{"compound": "gaseous Pt(CO)2(py)⁺", "system": "doublet, cation of: dicarbonyl(pyridine)platinum", "method": "ωB97X-D3(BJ)", "highest Hirshfeld spin population on one carbonyl ligand": 0.11, "Hirshfeld spin population on the pyridine ligand": 0.07}